Within r²SCAN, the •Si≡O3 defect near the SiO2/Si(110) interface (4.3 Å into the amorphous SiO2 from interface 2, total charge 0, reaction: Si• + H2O → Si-OH + H) (remark: one path at one site in one model; an end point may not be fully relaxed; more than one step, with one saddle converged; r2SCAN's zero-point terms may not suit the hybrids; not checked against measurements) is found to have an apparent activation energy relative to the separated neutral dangling bond and gas-phase H2O of 0.01 eV.

a dangling bond on Si bonded to two C and one O, near the interface between SiO2 and the underlying 3C-SiC(001) (0.8 Å into the 3C-SiC from interface 1, total charge 0, reaction: Si• + H2O → Si-OH + H) was studied in r2SCAN+rVV10 (remark: one path at one site in one model; the bonds that change differ from those named; a higher saddle may be missing; more than one step, with one saddle converged; not checked against measurements), where its apparent activation energy relative to the separated neutral dangling bond and gas-phase H2O equals 1.78 eV.